Simulation summary

Ga2TeSe, sheet by r²SCAN (remark: doubtful) => valence band maximum below the vacuum level 5.29 eV
rhombohedral In$_{3}$AlO$_{6}$ in R3, rhombohedral by LDA => E$_{f}$ -2.25 eV atom⁻¹
tetragonal Co$_{2}$ZrSi$_{2}$ in I4/mmm, tetragonal by PBEsol => E$_{f}$ -0.87 eV atom⁻¹
ScAl3 in P4/mmm, under -1.5% of biaxial strain in the (001) plane by SCAN => electronic DOS in a window of about ±0.4 eV centered on the Fermi energy 0.299 states/eV per atom
orthorhombic Ta$_{2}$O$_{5}$ (tantalum(V) oxide) in Cmmm, orthorhombic, (010)-oriented surface, 19.5 Å thick film by PBE => valence band maximum below the vacuum level 5.58 eV
cubic Pt$_{7}$Cu in Fm$\bar{3}$m, cubic, neutral Pt monovacancy (VPt) (next to 2 Cu and 10 Pt), 32-site supercell, μ_Pt at the Pt-rich limit by PET-OMAD-S (machine-learned potential) => formation energy 1.32 eV
trigonal InGaAlAs$_{3}$ in P3m1, trigonal by MS2 => calculated largest energy gap near the Fermi level 0.339 eV, calculated energy gap between occupied and unoccupied states 0.339 eV
Au5CuSn6 in C2/m, Cd substituting for Au (site 1 of 3), 1 in 15 by PBE+D3 => electronic DOS in a window of about ±0.4 eV centered on the Fermi energy 0.385 states/eV per atom
rhombohedral Pb$_{4}$CdSTe$_{4}$ in R3m, rhombohedral by r²SCAN => E$_{f}$ -0.51 eV atom⁻¹
tetragonal SnO$_{2}$ (stannic oxide) in P4$_{2}$/nmc, tetragonal, neutral F in an interstitial position (F$_{\mathrm{i}}$), 24-site supercell, μ_Sn at the Sn-rich limit by SevenNet-0 (machine-learned potential) => formation energy 0.42 eV
trigonal CsRbCl$_{2}$(10$\bar{1}$0) in P$\bar{3}$m1, trigonal, 16.0 Å thick film by r²SCAN => electron affinity (EA) 1.31 eV
monoclinic Zr$_{3}$PtS$_{4}$Te$_{4}$ in Pm, monoclinic by rev-vdW-DF2 => electronic DOS in a window of about ±0.4 eV centered on the Fermi energy 0.219 states/eV per atom